Q: What does HSE06 hybrid DFT give for Nb₂ZrTaW₄Si₄ in Amm2?
A: The incompressibility is 241 GPa.

Q: What does MACE-MPA-0 (machine-learned potential) give for TiIr4Cu in F-43m?
A: The softest optical mode frequency at q = 0 (negative if unstable) is -71.35 cm^-1.

Task: estimate the r²SCAN+SOC result for Nb4W in I4/m.
Answer: electronic density of states near the Fermi level (within about 0.2 eV) 1.142 states/eV per atom

Q: What does rigid-ion Morse (force field) give for MgGeO3 in R3 (R3 order with 88% unlike pairs)?
A: The incompressibility is 217 GPa.
In experiments on MgGeO3 (ilmenite, R-3), the bulk modulus is 187 GPa (powder, isothermal, K' assumed 4, cubic anvil press XRD).

Q: What does r2SCAN meta-GGA give for Ta2CrZn in P4/mmm?
A: The ρ is 13.04 g/cc, the mean NN distance is 2.683 angstrom, the lattice parameter a is 3.146 angstrom, the length of lattice vector c is 6.169 angstrom and the average of the 14 shortest interatomic distances from the Ta site is 2.887 angstrom.

Task: estimate the PBE0 result for Al2SSe2 in I41md (-3.6% uniaxial strain along [110]).
Answer: theoretical direct band gap 4.284 eV

Q: What does r2SCAN meta-GGA give for BaIrPb in P4/nmm (at p = 2 GPa)?
A: The reflectance R at λ = 589 nm is 51.60 %, the refractive index at a wavelength of 589 nm is 2.793, the extinction coefficient k at 589 nm is 2.949, the refractive index at a wavelength of 193 nm is 1.580 and the extinction coefficient k at 193 nm is 2.168.

Q: What does CHGNet 0.3.0 (machine-learned potential) give for MgPb₃S₂SeTe in I4mm?
A: The volume is 28.9 Å^3/atom.

Task: estimate the DFT (PBEsol) result for TaVSi₆C₈ in Pm (uniaxially strained by -1.5% along [100]).
Answer: volume 10.9 Å^3/atom

Task: estimate the r2SCAN meta-GGA result for Sc₆NiPt₃Cu₆ in P6̄ (at p = 3 GPa).
Answer: volume 16.3 Å^3/atom

Task: estimate the DFT-LDA result for ScTi₃Si₂ in Fmm2 (remark: doubtful: it includes the strain energy of another functional's geometry).
Answer: ΔEf -0.63 eV per atom

Q: What does optB86b-vdW give for VCoSi in R3̄m?
A: The theoretical bandgap energy is 0.16 eV.

Q: What does DFT (PBEsol) give for Pb₃CdSnTe₅ in R3m (+1.6% equibiaxial strain in (0001), other strain components zero)?
A: The hole conductivity effective mass (directional harmonic mean) is 0.186 m₀, the elastic strain energy is 4.951 meV per atom and the mean in-plane normal stress in the tension-positive convention is 1.567 GPa.

Q: What does DFT-LDA give for YAgAl in P6̄2m (remark: doubtful: it includes the strain energy of another functional's geometry)?
A: The ΔEf is -0.49 eV per atom.

Q: What does HSE06 hybrid DFT give for B₂SbAs in Cm (Cm chemical order, 50% hetero-pairs)?
A: The energy relative to the Cm ordering with 44% unlike pairs is -5.654 meV per atom.

Q: What does r2SCAN meta-GGA give for rhombohedral diindium trioxide (under +2.25% shear between [0001] and [11̄00]) (remark: doubtful: two programs disagree under PBEsol)?
A: The hole conductivity effective mass (directional harmonic mean) is 1.607 m₀.

Q: What does DFT (PBEsol) give for Mg2Cd2ZnS5 in Imm2?
A: The electron band mass is 0.19 m₀.

Q: What does MACE-MPA-0 (machine-learned potential) give for CsNa₂SbSe₄ in I4̄2m (uniaxially strained by +0.8% along [100])?
A: The elastic strain energy is 0.172 meV per atom and the uniaxial normal stress (compression negative) is 0.188 GPa.

Task: estimate the DFT-LDA result for VIrCoGa in F4̄3m.
Answer: electronic density of states near the Fermi level (within about 0.2 eV) 0.655 states/eV per atom, mean magnitude of the group velocity on the Fermi surface 1.677 10⁵ m/s, spin polarization near EF 86.94 % and largest atomic spin magnetic moment 1.191 μ_B

Task: estimate the r2SCAN meta-GGA result for MgCuHfO₄ in Imma.
Answer: theoretical bandgap energy 0.00 eV

Task: estimate the MACE-MPA-0 (machine-learned potential) result for Co2In2Cu in R3m.
Answer: ΔEf 0.40 eV per atom

Task: estimate the r²SCAN+SOC result for Mg₆SnSiNF in F4̄3m.
Answer: ΔEf -0.75 eV per atom

Task: estimate the r2SCAN meta-GGA result for LaFe₂Ga in P6₃/mmc (magnetic ordering: ferromagnetic).
Answer: electronic density of states near the Fermi level (within about 0.4 eV) 0.725 states/eV per atom, spin polarization near EF -16.96 % and largest atomic spin magnetic moment 2.583 μ_B

Task: estimate the DFT (PBEsol) result for Nb₃W in Immm.
Answer: theoretical bandgap energy 0.00 eV

Q: What does r2SCAN meta-GGA give for NbWRu2Ni4Si10 in C2 (at 4.5 GPa)?
A: The maximum first-shell bond length around tungsten is 2.902 angstrom and the ΔV/V0 is -2.326 %.

Task: estimate the r2SCAN meta-GGA result for HfCdMg₂ in P4/mmm (remark: without LO-TO splitting).
Answer: maximum zone-center phonon frequency (no LO-TO splitting) 282 cm^-1

Task: estimate the HSE06 hybrid DFT result for SrVNiAs₂ in I4̄m2 (remark: doubtful: it includes the strain energy of another functional's geometry).
Answer: ΔEf -0.89 eV per atom

Q: What does DFT-LDA give for TiSnSSe₃ in Cm (+1% (100) biaxial strain)?
A: The theoretical bandgap energy is 0.00 eV.

Task: estimate the GW (G₀W₀@r²SCAN) result for In₇GaSe₄S₄ in P3m1 (+1.5% (0001) biaxial strain).
Answer: theoretical direct band gap 1.278 eV

Task: estimate the rSCAN result for Rh5Ge in C2/m (at 9 GPa).
Answer: electronic density of states near the Fermi level (within about 0.2 eV) 1.069 states/eV per atom

Task: estimate the DFT (PBEsol) result for C in Fd-3m.
Answer: relative total energy (C2/m phase taken as zero) -216.8 meV per atom

Q: What does DFT-LDA give for xenon(II) fluoride in I4/mmm (remark: doubtful: it includes the strain energy of another functional's geometry)?
A: The ΔEf is -0.81 eV per atom.
In the lab, it shows a formation enthalpy of -164 kJ/mol, or -0.5666 eV/atom (solid, 298 K).